First-principles data

Experimentally, unstrained CdSe (P63mc) has a hole mass of 0.6 m_e (density-of-states). At the WC level, zinc-blende cadmium selenide (ε<sub>biax</sub> = +2.4% in the (111) plane) shows an orientationally averaged effective hole mass (harmonic average) of 0.228 m_0.